Computed values

compound, symmetry, theory, result
hexagonal AuNbSe₂, "P6₃/mmc, #194", r²SCAN, EFG Vzz (Au) -35.3 ×10²¹ V/m²; (Vxx − Vyy)/Vzz at the Au site 0.00; Au quadrupolar coupling constant CQ (absolute value) 467 MHz; max. NQR freq. (Au) 234 MHz
monoclinic La₂PtSn₃, "Cm, #8", r²SCAN, EFG Vzz (Pt) -8.29 ×10²¹ V/m²; (Vxx − Vyy)/Vzz at the Pt site 0.35
orthorhombic ScAuGa, "Pnma, #62", r²SCAN, EFG Vzz (Au) 19.5 ×10²¹ V/m²; (Vxx − Vyy)/Vzz at the Au site 0.02
monoclinic La₄Ru₂Au, "Cc, #9", r²SCAN, EFG Vzz (Au) 31.8 ×10²¹ V/m²; (Vxx − Vyy)/Vzz at the Au site 0.83; Au quadrupolar coupling constant CQ (absolute value) 420 MHz; max. NQR freq. (Au) 233 MHz